First-principles data

| compound | system | method | remark | result |
|---|---|---|---|---|
| polar orthorhombic ZrO2 with Ti substituting for 6.25% of the cations | ε = -3% (biaxial), (001) film, Zr30Ti2O64 SQS supercell, uniform P reversal, spacer and polar layers trading places | GGA-PBEsol | the same calculation in r2SCAN+rVV10 missed its lab check; real films switch at far lower fields | intrinsic coercive field from max. dE/dP along the path, forward switching 12.4 MV/cm; E_c (intrinsic, max. path slope, backward) 12.3 MV/cm |
| the reaction RuH(PF2)2(PF3)2* → Ru(PF2)2(PF3)2* + H* on Ru(0001) | - | r2SCAN+rVV10//rev-vdW-DF2 | this method puts whole depositions too far uphill; a bond is so stretched that an adsorbate may be little more than its pieces | energy change of the surface reaction, each species adsorbed on its own -0.22 eV |
| interstitially incorporated Mo in amorphous HfSiO4 | defect charge +2, ensemble average over cells | r2SCAN+rVV10 on r2SCAN geometries | not checked against measurements; a learned potential made the glass | overall barrier to travel 10 Å from the most stable position 2.48 eV |
| reactant complex of the gas-phase reaction MoH2Cp2 + HOSiH2OSiH2OH → MoH(OSiH2OSiH2OH)Cp2 + H2 | singlet; path: proton relay through the neighboring OH; second reactant: a molecular model of a pair of neighbouring silanols; surface modeled: silica | ωB97M-V//ωB97X-D3(BJ) | not checked against measurements | ΔH(298 K) relative to separated reactants -58.8 kJ mol⁻¹ |